## CoSi2 thermal ALD (Co(acac)2 → SiCl4 → H2) on Co/Si-terminated CoSi2(110), doses: 10 Pa for 2 s then 100 Pa for 10 s then 100 Pa for 10 s, with 5 s purges, acac: acetylacetonate
a mean-field microkinetic model on RPBE//rev-vdW-DF2 (worse than guessing on published processes) results
remark: this model missed its lab check; the model has no sink for the precursor's carbon, so any that stays limits growth; some by-products' volatility is assumed; saturation is unsure, as dense layers rebuild the surface; no growth of CoSi2; that may be false, as this functional puts deposition too far uphill
net Co growth per cycle at 100 °C: 0.00 atoms/nm²
net Si growth per cycle at 100 °C: 0.00 atoms/nm²
net Co growth per cycle at 200 °C: 0.00 atoms/nm²
net Si growth per cycle at 200 °C: 0.00 atoms/nm²
net Co growth per cycle at 300 °C: 0.00 atoms/nm²
net Si growth per cycle at 300 °C: 0.00 atoms/nm²

## Co(iPr-amd)2/CH3OH thermal ALD of Co on Co(0001), doses: 10 Pa for 2 s then 100 Pa for 10 s, with 5 s purges, iPr-amd: N,N'-diisopropylacetamidinate
a mean-field microkinetic model on r2SCAN+rVV10//rev-vdW-DF2 (worse than guessing on published processes) results
remark: this model missed its lab check; the precursor already loosens a ligand as it lands; the model has no sink for the precursor's carbon, so any that stays limits growth; the precursor may be bound too weakly, as this method favours another spin; saturation is unsure, as dense layers rebuild the surface; no growth of Co, with solid C favoured; that may be false, as this functional puts deposition too far uphill
net Co growth per cycle at 100 °C: 0.00 atoms/nm²
net Co growth per cycle at 200 °C: 0.00 atoms/nm²
net Co growth per cycle at 300 °C: 0.00 atoms/nm²
net Co growth per cycle at 400 °C: 0.00 atoms/nm²